TiNiCo2Si2 [Pmc21], 1 + 1 superlattice
functional: DFT (PBEsol)
heat of formation: -0.66 eV per atom

WSeTe, atomically thin sheet
functional: optB86b-vdW
remark: doubtful: it includes the strain energy of another functional's geometry
heat of formation: -0.18 eV per atom

BiSbSe2Te, atomically thin sheet, two layers, turned 180°, Se over Te
functional: PBE+D3(BJ)
lattice parameter a: 4.141 Å
average nearest-neighbour interatomic distance: 2.898 Å
thickness d from the bottommost to the topmost atom: 17.05 Å
vertical separation of the two layer centers: 9.812 Å

ZrTiN2 [P4/nmm], 2 + 2 superlattice
functional: DFT (PBE)
electronic DOS in a window of about ±0.4 eV centered on the Fermi energy: 0.400 states/eV per atom

PtRuNi2Si2Ge2 [P1], 2 + 2 superlattice
functional: PET-OMat-S (machine-learned potential)
volume per atom: 14.2 Å^3/atom

TiPd2NiSi4 [Pm]
functional: WC
remark: doubtful: the average over energy may be far from the value at the Fermi level itself, and can even change the other way
electronic DOS in a window of about ±0.4 eV centered on the Fermi energy: 0.516 states/eV per atom

orthorhombic CsKNa2Au4 [Pmmm], 1 + 1 superlattice
functional: MACE-MPA-0 (machine-learned potential)
Voigt–Reuss–Hill shear modulus: 9.04 GPa
E_Hill: 23.14 GPa

tetragonal ScInN2 [I41/amd]
functional: SevenNet-0+D3(BJ) (machine-learned potential)
heat of formation: -1.00 eV per atom

trigonal CuGaO2 [P3m1]
functional: DFT-LDA
mass density: 5.991 g/cm³
average nearest-neighbour interatomic distance: 1.881 Å
lattice parameter a: 3.145 Å
lattice constant c: 5.349 Å
average distance d_avg from Cu to the 4 nearest atoms: 2.008 Å
measured: CuGaO2 (R-3m): density 6.034 g/cm³ (X-ray)

Cd2BiCl [P-6m2]
functional: PET-MAD-S 1.6 (machine-learned potential)
highest phonon frequency at q = 0 for the cell used in the calculation: 156.4 cm^-1

TaS2, sheet, two layers, turned 180°, S over S
functional: PBE+D3(BJ)
E_vac − EF: 5.92 eV

InGaP2 [Pmc21], 1 + 1 superlattice
functional: DFT (PBE)
mass density: 4.352 g/cm³
average nearest-neighbour interatomic distance: 2.433 Å
lattice parameter a: 4.030 Å
cell parameter along the b axis: 7.019 Å
lattice constant c: 6.649 Å
average distance d_avg from In to the 4 nearest atoms: 2.563 Å